First-principles data

PBEsol on r2SCAN geometries gives K_Ta in a-Ta50Si20N30 (arithmetic mean over sites) (remark: not checked against measurements; a learned potential made the glass; some hops end in hardly any well; only 1 site gave a value; sites were chosen for an easy hop of the host's atom) a hopping barrier to a neighbouring vacant Ta site of 0.94 eV and a vacancy-assisted diffusion activation energy measured from the Ta self-diffusion value (difference of migration barriers, less the binding to the vacancy) of -1.88 eV.